First-principles data

DFT-r2SCAN run on monoclinic Y2Co2Si (space group No. 15) finished: AFM–PM transition temperature TN = 177 K, Curie–Weiss temperature = 83 K
DFT-r2SCAN run on rhombohedral MnCN2 (manganese(II) carbodiimide) (space group No. 166) finished: AFM–PM transition temperature TN = 74 K, MFA critical temperature Tc = 113 K, Curie–Weiss temperature = -335 K, magnon bandwidth W = 23 meV, max. magnon speed = 17 km/s, lowest magnon velocity = 3.3 km/s